Er2CuAl (P4/mmm)
functional: r2SCAN+rVV10
E_form: -0.37 eV per atom

arsenic monoselenide (As4Se4) (P21/c)
functional: HSE06+D3
E_form: -0.08 eV per atom
experiment: formation enthalpy = -154 kJ/mol (monoclinic, 298.15 K)

Li2B2Se5 (Cmcm)
functional: r2SCAN+rVV10
E_form: -0.58 eV per atom

Ta2BaRb2O7 (I4/mmm)
functional: LDA
E_form: -3.05 eV per atom

o-MgB12C2
functional: r²SCAN
E_form: -0.19 eV per atom

InVTi2 (Cmcm)
functional: r²SCAN
E_form: -0.17 eV per atom

ZrSBr (Pmmn)
functional: r2SCAN+rVV10
E_form: -1.76 eV per atom

InCo4Dy (F-43m)
functional: r²SCAN
E_form: -0.12 eV per atom

ZnAg3Ca4 (Pmm2)
functional: r2SCAN+rVV10
E_form: -0.27 eV per atom

MgMoN2 (P63/mmc)
functional: HSEsol
E_form: -1.06 eV per atom

ZrGeTe3 (C2/m)
functional: r2SCAN+rVV10
E_form: -0.57 eV per atom

SrSnO3 (P63/mmc), no spin
functional: r²SCAN
E_form: -2.30 eV per atom

TaNbO4 (P21)
functional: HSEsol
E_form: -2.77 eV per atom

YCuW2O8 (P2/c)
functional: HSE06
E_form: -2.29 eV per atom

TaCsI6 (C2/c)
functional: r2SCAN+rVV10
E_form: -0.88 eV per atom

MgZn2S3 (Cmc21)
functional: r2SCANh
E_form: -1.24 eV per atom

ScSbS3 (Pnma)
functional: r²SCAN
E_form: -1.25 eV per atom

Ti2NbGe2 (P4/mbm)
functional: r²SCAN
E_form: -0.68 eV per atom

Ba2CoP2O8 (P21/c)
functional: r2SCAN+U
E_form: -2.84 eV per atom

BeZn3Se4 (P-43m)
functional: HSE06+D3
E_form: -0.84 eV per atom

Y2CaO4 (Fd-3m)
functional: r2SCAN+rVV10
E_form: -3.67 eV per atom

Ba8Ge7O24C (P1)
functional: HSE06
E_form: -2.31 eV per atom

GaV8 (I4/mmm)
functional: r²SCAN
E_form: -0.10 eV per atom

chalcopyrite zinc tin diphosphide (I-42d)
functional: r2SCAN+rVV10
E_form: -0.26 eV per atom
experiment: formation enthalpy = -86.6 kJ/mol